Simulation summary

Within PBEsol, a single Ru adatom on the Cu_0.75Co_0.25 top layer of Cu(100) (remark: the added element's arrangement is assumed) is found to have an exchange-reaction energy with a surface atom of -0.689 eV.